First-principles data

rev-vdW-DF2 with HSE06 band edges run on Mg3CdTe4 (P-43m), Pd on Cd's site, an ordered alloy, with the pure elements as reservoirs (remark: not checked against measurements) finished: formation energy with Fermi level in mid gap = 2.00 eV, most stable charge with Fermi level in mid gap = -1 e
rev-vdW-DF2 with HSE06 band edges run on ordered In0.25Al0.75As (P-43m, #215), vanadium incorporated on the Al sublattice, ordered compound, μi set to the pure elements (remark: not checked against measurements) finished: formation energy with Fermi level in mid gap = 1.70 eV, most stable charge with Fermi level in mid gap = 0.00 e
HSE run on In4AsP3 (P-43m), interstitial Pt, an ordered alloy, with the pure elements as reservoirs (remark: a lower state may be missing; a hybrid suits this metal reservoir poorly; not checked against measurements) finished: formation energy with Fermi level in mid gap = 1.14 eV, most stable charge with Fermi level in mid gap = 0.00 e, formation energy with Fermi level at valence band top (charge +1) = 0.79 eV, formation energy with Fermi level at valence band top (charge 0) = 1.14 eV
r2SCAN with HSE06 band edges run on ScAl7N8 (Cm), vanadium (V, which isn't a vacancy) on Sc's site, an ordered alloy, with the pure elements as reservoirs (remark: not checked against measurements) finished: formation energy with Fermi level in mid gap = 1.59 eV, most stable charge with Fermi level in mid gap = 1 e
rev-vdW-DF2 with HSE06 band edges run on zinc-blende BN, vanadium incorporated on the B sublattice, μi = μi(pure element) for every species (remark: not converged with the cell's size; not checked against measurements) finished: formation energy with Fermi level in mid gap = 6.36 eV, most stable charge with Fermi level in mid gap = 0.00 e
HSE run on O6 Pb2 Ti1 Zr1 (R3m, #160), Fe incorporated on the Ti sublattice, μi = μi(pure element) for every species (remark: a hybrid suits this metal reservoir poorly; not checked against measurements) finished: formation energy with Fermi level in mid gap = 4.86 eV, most stable charge with Fermi level in mid gap = -1 e, formation energy with Fermi level at valence band top (charge +1) = 6.31 eV, formation energy with Fermi level at valence band top (charge -1) = 6.82 eV, formation energy with Fermi level at valence band top (charge -4) = 14.85 eV
rev-vdW-DF2 with HSE06 band edges run on ordered GeSe0.75S0.25 (P-1, #2), Na incorporated on the Ge sublattice, ordered alloy, Wyckoff site 2i with 1 S and 2 Se neighbors at an average distance of 2.53 Å, chemical potentials of the pure elements (remark: not checked against measurements) finished: formation energy with Fermi level in mid gap = -1.28 eV, most stable charge with Fermi level in mid gap = -1 e
HSE run on zinc-blende AlP (F-43m), interstitial Pd, with the pure elements as reservoirs (remark: a lower state may be missing; a hybrid suits this metal reservoir poorly; not checked against measurements) finished: formation energy with Fermi level in mid gap = 0.39 eV, most stable charge with Fermi level in mid gap = 0.00 e, formation energy with Fermi level at valence band top (charge +1) = 0.21 eV, formation energy with Fermi level at valence band top (charge 0) = 0.39 eV
r2SCAN+rVV10 with HSE06 band edges run on rock-salt PbSe (Fm-3m), interstitial B, with the pure elements as reservoirs (remark: a lower state may be missing; not checked against measurements) finished: formation energy with Fermi level in mid gap = 2.62 eV, most stable charge with Fermi level in mid gap = 3 e
HSE run on ordered Ga0.125Al0.875N (Cm, #8), Li incorporated on the Ga sublattice, ordered compound, μi set to the pure elements (remark: not checked against measurements) finished: formation energy with Fermi level in mid gap = 2.22 eV, most stable charge with Fermi level in mid gap = -2 e, formation energy with Fermi level at valence band top (charge +3) = 4.18 eV, formation energy with Fermi level at valence band top (charge +1) = 4.21 eV, formation energy with Fermi level at valence band top (charge 0) = 4.64 eV, formation energy with Fermi level at valence band top (charge -1) = 5.67 eV
r2SCAN+rVV10 with HSE06 band edges run on Bi1 Sb1 Te3 (P2/m, #10), Ca incorporated on the Bi sublattice, ordered compound, μi set to the pure elements (remark: an unsure finite-size correction; not checked against measurements) finished: formation energy with Fermi level in mid gap = -2.96 eV, most stable charge with Fermi level in mid gap = -1 e
rev-vdW-DF2 with HSE06 band edges run on zinc-blende CdTe, B incorporated on the Cd sublattice, μi = μi(pure element) for every species (remark: not checked against measurements) finished: formation energy with Fermi level in mid gap = 2.52 eV, most stable charge with Fermi level in mid gap = 1 e